Calculations on a F atom occupying an O lattice site next to an Al atom occupying a Zr lattice site in HfZrO4 in Pc, No. 7 (polar orthorhombic phase, Hf and Zr in alternate (001) planes, charge +1, spin 1/2, on the O site with 2 Hf and 1 Zr at a mean 2.11 Å, about C1 symmetry, nucleus: Zr with 7 O at 2.08 to 2.26 Å, 3.6 Å from the atom with the most spin) with PBEsol on HSE06 geometries (remark: a lower, rearranged state exists; the isotropic part is numerically unsure by about 3 MHz; the isotropic part lacks core polarization) yield a ⁹¹Zr isotropic hyperfine coupling constant of 5.82 MHz.
With DD-PBE0 on HSE06 geometries, we obtain for F on O's site next to La on Zr's site in monoclinic ZrO2 in P21/c (charge +1, spin 1/2, on the O site with 3 Zr at a mean 2.09 Å, about C1 symmetry, nucleus: Zr with 7 O at 2.03 to 2.32 Å, 3.95 Å from the atom with the most spin) (remark: a lower, rearranged state exists; the isotropic part is numerically unsure by about 3 MHz; the isotropic part lacks core polarization) a ⁹¹Zr isotropic hyperfine coupling constant of -6.30 MHz.
Calculations on Y on Zr's site in ZrSiO4 in I41/amd (charge 0, spin 1/2, about C1 symmetry, nucleus: Zr with 8 O at 2.06 to 2.31 Å, 2.13 Å from the atom with the most spin) with DD-PBE0 on HSE06 geometries (remark: the defect's images may have set the spin's place; the isotropic part is numerically unsure by about 3 MHz; the isotropic part lacks core polarization) yield a ⁹¹Zr isotropic hyperfine coupling constant of 11.0 MHz.